Simulation summary

Crystal & Space group & Case & Theory & Remark & Result \\
\hline
WTa3N4 & P-3m1 & on the lattice of WMo3N4 & DFT (LDA) & - & mean NN distance 2.149 Å; mean Ta-site bond distance (CN = 6) 2.157 Å \\
monoclinic Na2Mn2Nb4O13 & C2/m, monoclinic & - & PBE+U & - & V/N 14.5 Å3/atom \\
Cs2Pt & P63/mmc & - & DFT-PBEsol & doubtful & cell length a 5.660 Å; mean NN distance 3.441 Å \\
double perovskite BaLaMn2O6 & - & AFM stacking of FM (001) layers & DFT-PBE & - & V/N 12.2 Å3/atom \\